{"compound": "Ba2SnTiO6", "space_group": "P4/mmm", "system": "+3% biaxial strain in the (110) plane, other dimensions held", "method": "SevenNet-0 (machine-learned potential)", "strain energy [meV per atom]": 25.45, "⟨σ∥⟩ (tension positive) [GPa]": 9.118}
{"compound": "W2SrBaO8", "space_group": "I-4", "system": "+2.25% biaxial strain in the (001) plane", "method": "PET-OMat-S (machine-learned potential)", "strain energy [meV per atom]": 5.320, "⟨σ∥⟩ (tension positive) [GPa]": 2.180}
{"compound": "CuAgF4", "space_group": "P21/c", "system": "+3.6% shear strain between [001] and [010]", "method": "PBE+D3(BJ)", "strain energy [meV per atom]": -0.058, "shear stress component [GPa]": 0.232}
{"compound": "Zn2ZrTiO6", "space_group": "C2/m", "system": "-1% biaxial strain in the (001) plane", "method": "PET-OMat-S (machine-learned potential)", "strain energy [meV per atom]": 1.773, "⟨σ∥⟩ (tension positive) [GPa]": -2.193}
{"compound": "ScTaO4", "space_group": "I41/a", "system": "+2.25% shear strain between [110] and [001]", "method": "MACE-MPA-0 (machine-learned potential)", "strain energy [meV per atom]": -0.931, "shear stress component [GPa]": -1.176}
{"compound": "Hg2Cd4SSe5", "space_group": "P3m1", "system": "+0.8% biaxial strain in the (11-20) plane", "method": "PET-OMAD-S (machine-learned potential)", "strain energy [meV per atom]": 0.747, "⟨σ∥⟩ (tension positive) [GPa]": 0.547}
{"compound": "ordered Zr0.5Ti0.5O2", "space_group": "C2/m", "system": "+1.5% biaxial strain in the (010) plane", "method": "r²SCAN", "strain energy [meV per atom]": 6.103, "⟨σ∥⟩ (tension positive) [GPa]": 4.755}
{"compound": "ordered In0.75Ga0.25Te", "space_group": "I422", "system": "+3% biaxial strain in the (001) plane", "method": "MACE-MPA-0 (machine-learned potential)", "strain energy [meV per atom]": 7.011, "⟨σ∥⟩ (tension positive) [GPa]": 1.107}
{"compound": "ordered In0.5Ga0.5As", "space_group": "P3m1", "system": "-1.5% biaxial strain in the (0001) plane, other dimensions held", "method": "PET-OMat-S (machine-learned potential)", "strain energy [meV per atom]": 4.940, "⟨σ∥⟩ (tension positive) [GPa]": -2.083}
{"compound": "CaC2-type BaO2", "system": "+1.6% biaxial strain in the (100) plane, other dimensions held", "method": "GGA-PBEsol", "strain energy [meV per atom]": 3.731, "⟨σ∥⟩ (tension positive) [GPa]": 2.648}
{"compound": "ZrSnS4", "system": "sheet, -1% uniaxial strain in its plane, at right angles to a shortest lattice vector", "method": "MACE-MPA-0 (machine-learned potential)", "strain energy [meV per atom]": 0.801, "σ2D (uniaxial, tensile positive) [N/m]": -0.649}
{"compound": "Pb2TlIr2", "space_group": "P-3m1", "system": "-1.2% uniaxial strain along [0001]", "method": "r²SCAN", "remark": "doubtful: it includes the strain energy of another functional's geometry", "strain energy [meV per atom]": 0.445}
{"compound": "InAl3AsBi3", "space_group": "Cm", "system": "+2.4% biaxial strain in the (001) plane, other dimensions held", "method": "MACE-MPA-0 (machine-learned potential)", "strain energy [meV per atom]": 9.775, "⟨σ∥⟩ (tension positive) [GPa]": 1.925}
{"compound": "Si2GeO6", "space_group": "C222", "system": "-1% biaxial strain in the (010) plane", "method": "rigid-ion Morse (force field)", "strain energy [meV per atom]": 1.718, "⟨σ∥⟩ (tension positive) [GPa]": -1.863}
{"compound": "ordered Zr0.25Ti0.75O2", "space_group": "Cm", "system": "+2.4% biaxial strain in the (100) plane, other dimensions held", "method": "r²SCAN+D3(BJ)-ATM", "strain energy [meV per atom]": 17.59, "⟨σ∥⟩ (tension positive) [GPa]": 8.758}
{"compound": "Zn2NBr", "space_group": "Pnma", "system": "+2.4% biaxial strain in the (100) plane, other dimensions held", "method": "GGA-PBE", "strain energy [meV per atom]": 7.883, "⟨σ∥⟩ (tension positive) [GPa]": 2.705}
{"compound": "bixbyite Y2O3", "system": "-3% biaxial strain in the (001) plane", "method": "GGA-PBEsol", "strain energy [meV per atom]": 19.24, "⟨σ∥⟩ (tension positive) [GPa]": -7.075}
{"compound": "TiHfMg4O8", "space_group": "P2221", "system": "+0.8% biaxial strain in the (001) plane", "method": "r²SCAN", "strain energy [meV per atom]": 0.852, "⟨σ∥⟩ (tension positive) [GPa]": 1.726}
{"compound": "ordered Sn0.5Ge0.25Si0.25", "space_group": "P-4m2", "system": "-0.5% biaxial strain in the (001) plane", "method": "PBE+D3(BJ)", "strain energy [meV per atom]": 0.373, "⟨σ∥⟩ (tension positive) [GPa]": -0.438}
{"compound": "Al3Ga3AsP5", "space_group": "P1", "system": "+1.5% shear strain between [100] and [001]", "method": "GFN1-xTB (tight binding)", "strain energy [meV per atom]": 0.701, "shear stress component [GPa]": 0.692}
{"compound": "Zn2SnMgO4", "space_group": "P-42m", "system": "+0.8% uniaxial strain along [001]", "method": "PBE+D3", "remark": "doubtful: it includes the strain energy of another functional's geometry", "strain energy [meV per atom]": 0.126}
{"compound": "GaIn3Se3S", "space_group": "P3m1", "system": "-1.6% biaxial strain in the (0001) plane", "method": "PET-OMat-S+D3(BJ) (machine-learned potential)", "strain energy [meV per atom]": 3.971, "⟨σ∥⟩ (tension positive) [GPa]": -1.520}
{"compound": "Sn2Cu3Ni3", "space_group": "Amm2", "system": "-1.2% biaxial strain in the (100) plane", "method": "MACE-MPA-0 (machine-learned potential)", "strain energy [meV per atom]": 2.694, "⟨σ∥⟩ (tension positive) [GPa]": -2.714}
{"compound": "Co3PdB2", "space_group": "Fmm2", "system": "+3% uniaxial strain along [001]", "method": "PET-OMat-S (machine-learned potential)", "strain energy [meV per atom]": 5.780, "σ_uniaxial (tensile > 0) [GPa]": 6.257}